HSE06 on r2SCAN geometries gives an O atom (bonded to 2 In, 1 Ga and 1 Zn; 2.80 Å from the defect) at an O vacancy (charge 0; the missing O was bonded to 3 In and 1 Zn; nearest metals In at 1.9 Å, Zn at 1.9 Å, In at 2.1 Å, In at 3.2 Å and Zn at 3.5 Å) in amorphous In-Ga-Zn oxide (In:Ga:Zn = 3:2:1) (remark: such values missed their lab check; a learned potential made the glass; it may ionize in a larger cell; the sign means little, as η is near 1) a ¹⁷O quadrupole coupling C_Q (eQV_zz/h) of 1.63 MHz. HSE06 on r2SCAN geometries gives an O atom (bonded to 2 In and 2 Ga at 1.87 to 2.50 Å) in amorphous 1:4:1 indium-gallium-zinc oxide (non-defective cell, melt-quench realization 8) (remark: such values missed their lab check; a learned potential made the glass) a ¹⁷O quadrupole coupling C_Q (eQV_zz/h) of 4.14 MHz. LAK on r2SCAN geometries predicts that an O atom (bonded to 3 In and 1 Zn; 2.61 Å from the defect) at an O vacancy holding one H (charge +1; as H on metal; the missing O was bonded to 3 In and 1 Zn; nearest metals In at 2.0 Å, In at 2.1 Å, Zn at 2.5 Å, In at 2.6 Å and Zn at 3.2 Å) in amorphous 2:1:3 indium-gallium-zinc oxide (remark: such values missed their lab check; a learned potential made the glass) has a ¹⁷O quadrupole coupling C_Q (eQV_zz/h) of -2.93 MHz. LAK on r2SCAN geometries predicts that an O atom (bonded to 1 In and 2 Ga; 3.31 Å from the defect) at interstitial H (charge -1; as a hydroxyl; nearest metals Ga at 2.5 Å, Ga at 2.5 Å, Ga at 2.6 Å, Ga at 2.6 Å and Ga at 2.9 Å) in non-crystalline In-Ga oxide of metal composition In:Ga = 1:5 (remark: such values missed their lab check; a learned potential made the glass; metals trap two of the electrons, and in HSE06 such forms are almost never as stable as charge +1; includes a lasting rearrangement of the glass) has a ¹⁷O quadrupole coupling C_Q (eQV_zz/h) of 4.75 MHz.